Compound	Space group	System	Functional	Remark	Result	experiment
KCN	P1	-	r2SCAN meta-GGA	-	bulk modulus K 17 GPa	KCN (cubic, Fm-3m): bulk modulus 14.3 GPa (single crystal, 298 K, derived from single-crystal elastic constants)
trigonal Zr6O6N2Se2S	P-3m1	-	r2SCAN+rVV10	-	atomic volume 14.4 Å³ per atom	-
monoclinic Cu2MgIn2S5(71-2)	Cm	-	r2SCAN meta-GGA	-	surface energy γ 0.57 J/m²	-
orthorhombic MoO3	-	-	r2SCAN+rVV10	-	bulk modulus K 61 GPa	-
hexagonal Sc2MnCo3	P63/mmc	-	r2SCAN+rVV10	-	shear elastic modulus 43 GPa; modulus of elasticity 115 GPa	-
tetragonal Fe4Ni3PtSi16	P4/mmm	-	DFT (PBEsol)	-	bulk modulus K 184 GPa	-
tetragonal Ni4Pd3Cu	P4mm	-	r2SCAN meta-GGA	-	total magnetic moment per atom 0.47 μB/atom	-
rhombohedral Zn3InGaN4	R3m	-	r2SCAN meta-GGA	-	volumetric mass density 6.08 g/cm³; energy above the convex hull of competing phases 91 meV per atom; cohesive energy 3.29 eV/atom; density of states at the Fermi level 0.03 per eV per atom	-
tetragonal ScV2Pd4Sb4	I-42m	-	r2SCAN meta-GGA	-	heat of formation -0.48 eV/atom	-
monoclinic Y3NiO6	P21/c	-	r2SCAN+U	-	atomic volume 12.5 Å³ per atom	-
orthorhombic Ti2Ge2O5	Pnma	-	r2SCAN+U	-	total magnetic moment per atom 0.00 μB/atom	-
orthorhombic Co2PdSb2	Immm	-	r2SCAN meta-GGA	-	volumetric mass density 8.15 g/cm³; energy above the convex hull of competing phases 311 meV per atom; cohesive energy 3.63 eV/atom; density of states at the Fermi level 0.75 per eV per atom	-
rhombohedral Sc7N	R-3m	-	r2SCAN meta-GGA	-	volumetric mass density 3.14 g/cm³; energy above the convex hull of competing phases 68 meV per atom; cohesive energy 4.60 eV/atom; density of states at the Fermi level 0.85 per eV per atom	-
orthorhombic BiPtS3	Pnma	-	r2SCAN+rVV10	-	atomic volume 20.6 Å³ per atom	-
tetragonal ordered Sn0.375Ge0.625	I-42m	-	r2SCAN meta-GGA	-	volumetric mass density 5.49 g/cm³; energy above the convex hull of competing phases 36 meV per atom; cohesive energy 3.61 eV/atom; density of states at the Fermi level 0.01 per eV per atom	-
tetragonal W4CrFePtCu	P4/nmm	-	r2SCAN meta-GGA	the magnetic order is undecided	total magnetic moment per atom 0.00 μB/atom	-
rhombohedral ordered BaTe0.2S0.8	R-3m	compare: mixture	DFT (PBEsol)	-	volume V from the PBE functional revised for solids (PBEsol) 33.54 Å³ per atom; E_f (PBEsol) -2.060 eV/atom	-
orthorhombic Li3MnAl2NbO7	Pca21	-	r2SCAN+U	-	total magnetic moment per atom 0.00 μB/atom	-
Cr2SiOSe4	P21	-	r2SCAN+rVV10	the magnetic order is undecided	maximum local moment m_max 2.95 μ_B; spontaneous magnetization 0.39 T; ferromagnetic stabilization energy relative to the lowest competing magnetic order 0.0 meV per magnetic atom	-
orthorhombic MnFe3B5	Cmcm	-	r2SCAN meta-GGA	-	maximum local moment m_max 2.40 μ_B; spontaneous magnetization 0.00 T; modulus of the electron spin polarization P(EF) 0.00 %; ferromagnetic stabilization energy relative to the lowest competing magnetic order -5 meV per magnetic atom	-
rhombohedral NaScGaZr2N5	R3m	-	r2SCAN meta-GGA	-	shear elastic modulus 98 GPa; modulus of elasticity 243 GPa	-
Hf2NbO6	P21/c	-	r2SCAN meta-GGA	-	volumetric mass density 8.90 g/cm³; energy above the convex hull of competing phases 24 meV per atom; cohesive energy 7.46 eV/atom	-
tetragonal GaBAs2	I-42d	-	r2SCAN+rVV10	-	atomic volume 17.6 Å³ per atom	-
monoclinic GeO	C2/m	without spin polarization	r2SCAN+rVV10	-	heat of formation -1.20 eV/atom	GeO (amorphous): formation enthalpy -60.8 kcal/mol (Knudsen mass spectrometry)